At the r2SCAN+rVV10 level, SbAs3Se6 (space group P2_1/m) shows a density of 5.31 g/cm³, an energy above competing phases of 27 meV/atom and a cohesive energy of 2.97 eV/atom. According to r2SCAN+U, Li3NiFe4O8 (space group P-4m2) has a density of 4.94 g/cm³ and an energy above competing phases of 55 meV/atom. At the r2SCAN+U level, CdCl2-type NiO2 shows a density of 4.89 g/cm³ and an energy above competing phases of 144 meV/atom. According to r²SCAN, GaAlN2 (space group Pna2_1) has a density of 4.76 g/cm³, an energy above competing phases of 2 meV/atom and a cohesive energy of 5.14 eV/atom.